r²SCAN run on LaSi₂(100) slab (P4₃32) finished: γ_surf = 0.72 J/m2
HSE06 run on Tb2Br3 (C2/m) (remark: 4f levels left out) finished: calculated electronic band gap = 1.18 eV
r²SCAN run on Mn₃N (I4/mmm) finished: maximum local magnetic moment = 3.81 Bohr magnetons, magnetic polarization J = 0.00 T, absolute value of the spin polarization at EF = 0.00 %, energy change from FM to the most stable non-FM ordering = -249 meV per magnetic atom
r²SCAN+rVV10 run on Al₂MgTe₂S₂ (R-3m) finished: volume per atom = 26.1 Å^3/atom
r²SCAN run on ordered Hf₀.₅Ti₀.₅O₂ (C2/c) finished: D_calc = 7.66 g/cm3, decomposition energy ΔEd (compound minus competing phases) = 6 meV atom⁻¹, cohesive energy (E_coh) = 7.29 eV atom⁻¹ [experiment: Hf0.5Ti0.5O2 (Pbcn): density 7.21 g/cm³]
r²SCAN run on YPb₂SbO₆ (P2₁/c) finished: D_calc = 8.25 g/cm3, decomposition energy ΔEd (compound minus competing phases) = 12 meV atom⁻¹, cohesive energy (E_coh) = 4.98 eV atom⁻¹
r²SCAN run on AgCu₄Ho(111) slab (F-43m) (remark: on the Ho side of (111), nearest to Cu) finished: r2SCAN final-state (FS) energy of H₂ split into neighbouring adsorbates = -0.93 eV
r²SCAN run on NbCoO₄ (C2/m) finished: modulus of rigidity = 81 GPa, elastic modulus = 212 GPa
r²SCAN+rVV10 run on NbSe₂I₂ (C2/m) finished: enthalpy of formation = -0.68 eV atom⁻¹
r²SCAN run on orthorhombic CrB(010) slab finished: WF = 4.34 eV [experiment: CrB (Cmcm): work function 3.03 eV (298 K)]
r²SCAN run on NiSmAsO (P4/nmm) finished: B0 = 103 GPa
r²SCAN run on Mo₂Ti₇C₆Sb₂ (C2/m) finished: modulus of rigidity = 99 GPa, elastic modulus = 247 GPa